compound, system, theory, remark, formation energy w.r.t. Rh(s) + CH4(g) + H2O(g) + H2(g) [eV]
Rh(C2H4)(acac) surface species on the (211) facet of Rh, acac: acetylacetonate, rev-vdW-DF2, this method missed its lab check, 5.11